formula & space group & functional & energy relative to the composition-weighted average of SrSe and CaSe in their Fm-3m forms [meV/atom] \\
\hline
SrCa3Se4 & Pm-3m & r²SCAN & 21.29 \\